GaF₃(011̄2) surface at a six-coordinate site, reaction GaCl2* + F* + SiCl4(g) → GaCl3* + SiFCl3(g) at a top Ga atom (originally bonded to 6 F), lateral cell area of 2.01 nm² | ωB97M-V//r²SCAN+rVV10 (remark: not checked against measurements; a state may be metastable) | reaction energy of the ligand's uptake: 0.04 eV
reaction Ni(tmeda)* → Ni(CH3N(CH3)CH2CHN(CH3)CH3)* + H* on Al/Ni-terminated NiAl(110), tmeda: tetramethylethylenediamine | RPBE//rev-vdW-DF2 (remark: this method puts whole depositions too far uphill) | reaction energy (each species adsorbed separately): 0.57 eV
4H-SiC (P63mc), Ti on C's site, 4H polytype, hexagonal (h) C site, charge +2, Ti relaxed off the site, like an interstitial beside a vacancy | DFT (PBEsol) (remark: from a small supercell, whose images affect the defect strongly) | distance from Ti to C (the 3rd to 4th nearest C among the neighbors of Ti and of its starting site): 2.41 Å | stretching force constant between Ti and C (the 3rd to 4th nearest C among the neighbors of Ti and of its starting site): 2.0 eV/Å² | distance from Ti to Si (the 4th to 5th nearest Si among the neighbors of Ti and of its starting site): 2.41 Å | stretching force constant between Ti and Si (the 4th to 5th nearest Si among the neighbors of Ti and of its starting site): 8.2 eV/Å² | distance from Ti to Si (the 6th nearest Si among the neighbors of Ti and of its starting site): 3.30 Å | stretching force constant between Ti and Si (the 6th nearest Si among the neighbors of Ti and of its starting site): -1.2 eV/Å²
gaseous TaI, name: tantalum monoiodide | PBE0-D3(BJ)//ωB97X-D3(BJ) (remark: the singlet is spin-contaminated, so the true gap may differ much; a ground state's spin is unsure) | electronic energy of the singlet relative to the quintet: 0.47 eV
amorphous multicomponent oxide with In, Ga and Zn cations in a mole ratio of 1:3:2, O atom (bonded to 1 In and 2 Ga; 2.98 Å from the defect) at an O vacancy holding one H (charge -1; as H on metal; the missing O was bonded to 1 Ga and 3 Zn; nearest metals Ga at 1.6 Å, Zn at 1.6 Å, Ga at 2.0 Å, Ga at 3.2 Å and Ga at 3.3 Å) | r2SCAN meta-GGA (remark: such values missed their lab check; a learned potential made the glass; it may ionize in a larger cell; metals trap two of the electrons, and in HSE06 such forms are almost never as stable as charge +1) | quadrupole coupling C_Q of ¹⁷O: 5.04 MHz | field-gradient asymmetry η: 0.73
a-InGaO_x (In:Ga = 1:2) | r2SCAN meta-GGA (remark: a learned potential made the glass; not checked against measurements) | mean electron effective mass: 0.251 m_e
single Cu adatom on 2 ML pseudomorphic Rh/Cu(111) | r²SCAN+rVV10 (remark: this method missed its lab check on metal adatoms; the adatom is partly embedded, or the surface buckles under it; probably depends on the cell's size; the slab's magnetism may be an artefact; the added element's arrangement is assumed) | adsorption energy from the free atom (negative if bound): -4.451 eV
A15 Mo₃Si (Pm3̄n) | RPBE + Boltzmann transport (remark: the same calculation in r2SCAN missed its lab check) | phonon-limited resistivity at 295 K: 14.3 μΩ cm | phonon-limited resistivity at 373 K: 18.7 μΩ cm | phonon-limited resistivity at 673 K: 35.1 μΩ cm
one Hf atom on suspended single-layer 1H-MoS₂ with one O substituting for S on the upper side, at the site where it settles coming from above, 81 atoms per repeat unit of the sheet | r²SCAN+rVV10 | highest filled level relative to the vacuum (on the atom's side): -4.47 eV | lowest empty level relative to the vacuum (on the atom's side): -4.09 eV
a free-standing (111) film of 5 cation layers cut from cubic P-43m HfO2, bare, held to its symmetry | PBEsol on r²SCAN+rVV10 geometries (remark: not checked against measurements; keeps its phase only while its symmetry is held) | surface energy (mean of both faces): 1.18 J/m2 | energy relative to the bulk monoclinic (P21/c) phase: 481.8 meV per cation | magnitude of the difference between its faces' vacuum levels: 0.05 eV
InGaZnO₄ (amorphous, low density, 5.53 g/cm³), O atom (bonded to 2 Ga and 1 Zn; 3.08 Å from the defect) at an O vacancy holding two H (charge 0; as two H on metals; the missing O was bonded to 1 In, 1 Ga and 1 Zn; nearest metals Zn at 2.6 Å, In at 2.6 Å, Ga at 2.7 Å, Zn at 2.9 Å and Zn at 3.2 Å) | r2SCAN meta-GGA (remark: not checked against measurements; a learned potential made the glass; with the core hole its sign may differ) | initial-state O 1s binding-energy shift (relative to its element's mean in the defect-free film): -0.18 eV | initial-state O 1s binding-energy shift (relative to the same atom without the defect): -0.40 eV
Co(0001) (clean surface), surface Co atom (bonded to 9 Co, and to 2 O of the adsorbate; 0.2 Å above the adsorbate-free surface's top heavy atom) beside reacted H2O2 (split into 2 × OH (on Co)), coverage 1.19 × 10¹⁴ cm⁻² | RPBE ΔSCF on r²SCAN+rVV10 geometries (remark: other products may be lower; about the mean of a spin-split line) | core-level Co 2p3/2 binding-energy shift (relative to the substrate's own line): -0.16 eV
layered hexagonal phase of GaN containing magnesium at 12.5% and titanium at 12.5% of the cation sites, constrained to stay flat, cell and ions relaxed to zero stress, single Ga₃₆Mg₆Ti₆N₄₈ SQS cell | DFT (PBEsol) (remark: not checked against measurements) | lattice constant a: 3.363 Å | lattice constant c: 4.574 Å
freestanding ZrO₂ membrane with (110) faces and 4 cation layers, derived from the centrosymmetric Pbcn polymorph, Miller indices referred to a 5.0 × 5.6 × 5.2 Å cell, 2 H₂O adsorbed per 39 Å² surface cell on each side | PBEsol on r²SCAN+rVV10 geometries (remark: not checked against measurements; the Pbcn crystal isn't quite a minimum; it may have no barrier to the lower form; only metastable) | energy relative to the bulk monoclinic (P21/c) phase and free H2O at 0 K: 146.2 meV per cation
tetragonal P42/nmc ZrO₂ with N occupying 3.12% of anion sites and compensating V_O on 1.56% of O sites, Zr₃₂O₆₁N₂ cell, energetically most favorable orientation of this phase when held to the polar phase's (111) plane at +2% equibiaxial strain | DFT-LDA (remark: the same calculation in r2SCAN+rVV10 missed its lab check; the tetragonal cell is distorted, and is tetragonal only on average; functionals disagree widely) | mean static permittivity (at fixed strain): 36.1 | static permittivity normal to the film (at fixed strain, with its fourfold axis at about 55° to the film's normal): 27.7 | lowest principal static permittivity (at fixed strain): 21.7 | middle principal static permittivity (at fixed strain): 34.4 | highest principal static permittivity (at fixed strain): 52.3
molybdenite (MoS₂) (P6₃/mmc), Be substituting for Mo | HSE06 hybrid DFT | zero phonon line (hole capture at charge -2): 0.96 eV | relaxation energy (hole capture at charge -2): 0.04 eV | emission peak if radiative (hole capture at charge -2): 0.92 eV | emission width at 300 K (hole capture at charge -2): 0.11 eV